We ran r2SCAN + transition-state theory with a kT/h prefactor on a Si dangling bond (backed by two Si and one Ge, a model of the Pb1 centre) near the interface of SiO2 on Si0.75Ge0.25(001) strained to Si (1.0 Å into the Si0.75Ge0.25 from interface 1, total charge -1, reaction: Si-H → bare Si + H in a nearby bond) (remark: one path at one site in one model; the products have a lower arrangement; the same calculation in HSE06 missed its lab check) and found that its log10 of the zero-point-corrected reverse rate per second (at 125 °C) is 8.9 and its log10 of the zero-point-corrected reverse rate per second (at 400 °C) is 10.8.

We ran HISS + transition-state theory with a kT/h prefactor on a near-interface O vacancy in a-SiO<sub>2</sub>/β-Ga<sub>2</sub>O<sub>3</sub>(-201) (0.4 Å into the amorphous SiO2 from interface 1, total charge +2, reaction: H in the O vacancy + H on a nearby anion → the vacancy + H2) (remark: one path at one site in one model; an end point may not be fully relaxed; more than one step, with one saddle converged; the products have a lower arrangement; not checked against measurements) and found that its log10 of the zero-point-corrected reverse rate per second (at 125 °C) is -3.8 and its log10 of the zero-point-corrected reverse rate per second (at 400 °C) is 3.3.

When a Si dangling bond (backed by three Si, a centre of the Pb family) near the interface of Si(110)/SiO<sub>2</sub> interface (0.9 Å into the Si from interface 1, total charge 0, reaction: Si• + NH3 → Si-NH2 + H) is calculated with HSE06 + transition-state theory with a kT/h prefactor (remark: one path at one site in one model; the bonds that change differ from those named; the released atom ends up bonded, not free; the products have a lower arrangement; not checked against measurements), the log10 of the zero-point-corrected reverse rate per second (at 125 °C) is 10.8 and the log10 of the zero-point-corrected reverse rate per second (at 400 °C) is 11.9.

When a Si3≡Si• dangling bond near the HfO<sub>2</sub>/Si(001) interface (0.7 Å into the Si from interface 2, the lower (001) face of Si against HfO2, total charge 0, reaction: Si• + HF → Si-F + H) is calculated with RPBE + transition-state theory with a kT/h prefactor (remark: one path at one site in one model; the released atom ends up bonded, not free; more than one step, with one saddle converged; a carrier stays in the bands, so the reacting atoms have another charge; not checked against measurements), the log10 of the zero-point-corrected reverse rate per second (at 125 °C) is 1.9 and the log10 of the zero-point-corrected reverse rate per second (at 400 °C) is 6.6.

When an ordinary bond between two Si atoms near the boundary between SiO<sub>2</sub> and Si<sub>0.5</sub>Ge<sub>0.5</sub>(001) epitaxially strained to Si (1.6 Å into the Si0.5Ge0.5 from interface 1, total charge 0, reaction: Si-Si + NH3 → Si-NH2 + H-Si) is calculated with RPBE + transition-state theory with a kT/h prefactor (remark: one path at one site in one model; an end point may not be fully relaxed; not checked against measurements), the log10 of the zero-point-corrected reverse rate per second (at 125 °C) is -5.7 and the log10 of the zero-point-corrected reverse rate per second (at 400 °C) is 2.1.